First-principles data

Within r2SCAN+D4, a neutral missing N atom (v$_{N}$) (site 1 of 4) in Al$_{3}$N$_{2}$P (space group No. 8) (36-atom cell) (remark: doubtful) is found to have a total spin magnetic moment of the cell of 0.997 Bohr magnetons. Substitutional Sb on the Te site (Sb$_{Te}$) in ordered Cd$_{0.5}$Hg$_{0.5}$Se$_{0.75}$Te$_{0.25}$ (space group No. 160) (1 in 4) was studied in HSE, where its theoretical HOMO-LUMO energy gap ΔE$_{HL}$ equals 0.000 eV. Within r2SCAN+D3(BJ)-ATM, substitutional Ag on the Zn site (Ag$_{Zn}$) in wolframite-type MoO$_{4}$Zn (1 in 4) is found to have a substitution energy of 3.75 eV. CdPb$_{3}$S$_{4}$ (space group No. 44) was studied in PET-MAD-S 1.6 (machine-learned potential), where its ΔH$_{f}$ equals -0.65 eV per atom. Within HISS, CuF$_{5}$Rb$_{2}$ (space group No. 123) is found to have a theoretical HOMO-LUMO energy gap ΔE$_{HL}$ of 4.544 eV and a maximum local spin moment of 1.327 Bohr magnetons. Sc$_{3}$SiSnZn$_{4}$ (space group No. 174) was studied in DFT-LDA, where its density of states within about 0.4 eV of the Fermi energy equals 0.422 states/eV per atom. Within MACE-MPA-0 (machine-learned potential), substitutional In on the Sn site (In$_{Sn}$) (12-fold site) in SbSn$_{3}$Y$_{2}$ (space group No. 141) (1 in 12) is found to have a substitution energy of 0.46 eV. Within PET-MAD-S 1.6 (machine-learned potential), Ag$_{4}$LaSn (space group No. 216) is found to have a bulk modulus of 74 GPa. Ag$_{4}$Au$_{5}$Cu (space group No. 10) was studied in HISS, where its V/N equals 17.0 Å^3/atom. Within PBEsol+DMFT, Ga$_{4}$Mn$_{3}$ (10$\bar{1}$1) (space group No. 166) (10.6 Å film) is found to have a theoretical electronic band gap of 0.00 eV. Within HSE, the neutral N interstitial (N$_{i}$) in GeTiV (space group No. 139) (30-atom cell, from the pure elements) (remark: doubtful: it includes the strain energy of another functional's geometry) is found to have an energy of formation of -2.24 eV. The (110) surface of Y5Cu4Ga (space group P4/mmm) (9.7 Å film) was studied in r²SCAN, where its electron work function equals 3.35 eV.